crystal  space group  case  functional  result
Y2Mn2O7  Fd-3m  -  r2SCAN+U  ΔEf -2.91 eV atom⁻¹
tetragonal Al2O5W  P4/mmm  -  r2SCAN  cell volume per atom 11.2 Å³ per atom
monoclinic AuCo3O6  C2/m  -  r2SCAN+U  cell volume per atom 12.3 Å³ per atom
monoclinic CrInMn2S6  C2/m  -  r2SCAN+rVV10  maximum local magnetic moment 3.59 μ_B; μ_0M_s 0.00 T; modulus of the electron spin polarization P(EF) 0.00 %; energetic preference for ferromagnetism over the lowest-lying alternative ordering -14.9 meV per magnetic atom
tetragonal Ge5Mn3Zn2  P4/mmm  -  r2SCAN  cell volume per atom 16.3 Å³ per atom
Ag3ScO3  P-1  -  r2SCAN  ΔEf -1.42 eV atom⁻¹
monoclinic Al6C6Cr6Mn2Y3Zr  Cm  double counting: fixed, bands: pbesol, kelvin: 600  PBEsol+DMFT at 600 K with a fixed double counting, paramagnetic  band gap of the paramagnetic state from DMFT 0.0 eV; mass renormalisation factor within DMFT 1.68; γ per formula unit (DMFT) 93.0 mJ/(mol K²); maximum single-axis long-lived local moment of the paramagnetic phase from DMFT 0.96 μ_B; largest single-axis instantaneous local moment from dynamical mean-field theory 2.21 μ_B
monoclinic NZr7  P21/m  no spin  r2SCAN  ΔEf -0.51 eV atom⁻¹